Simulation summary

Q: What does PET-OMat-S (machine-learned potential) give for CaIrP in Pmc21?
A: The enthalpy of formation is -0.94 eV atom⁻¹.